Q: What does r2SCAN + spin-orbit coupling give for monoclinic ordered In0.5Al0.5F2 (space group C2/c)?
A: The SOC-induced valence-band spin splitting is 0.00 meV, the valence-band spin-splitting coefficient α is 0.00 eV Å, the magnitude of the conduction-band spin splitting is 0.00 meV and the SOC-induced spin-splitting parameter α (conduction band) is 0.00 eV Å.

Task: estimate the r2SCAN + spin-orbit coupling result for triclinic C3H11NO7P2Zn (space group P-1).
Answer: SOC-induced valence-band spin splitting 0.00 meV, valence-band spin-splitting coefficient α 0.00 eV Å, magnitude of the conduction-band spin splitting 0.00 meV and SOC-induced spin-splitting parameter α (conduction band) 0.00 eV Å